Q: What does HSE06-D3(BJ)//r2SCAN+rVV10 give for the reaction Si2H6(g) → SiH3* + SiH3* (dissociative adsorption) at the two atoms of the upper terrace's last dimer (bare Si and bare Si) on stepped silicon (001)-(2×1) surface, rebonded SB edge structure, all other surface sites capped by H (4.73 nm² cell) (remark: not checked against measurements)?
A: The adsorption energy before reaction (negative if bound) is -0.51 eV and the reaction energy with the separated reactants as the zero of energy, to the product is -2.71 eV.

Q: What does RPBE//r2SCAN+rVV10 give for the etch step (*O)3Ge(OH) + HF(g) → (*O)3GeF + H2O(g) (HF replacing OH; Ge in place of the reacting Si atom) on SiO2(101) surface in the α-cristobalite phase with a silanol number of 4.9 OH/nm² (single silanols) (1.63 nm² cell) (remark: not checked against measurements)?
A: The reactant adsorption energy (negative if bound) is -0.38 eV, the reaction energy from separated reactants to separated products is -0.24 eV, the reaction energy ΔEr (free reactants to adsorbed products, desorption excluded) is -0.59 eV and the desorption energy E_des of the volatile product is 0.35 eV.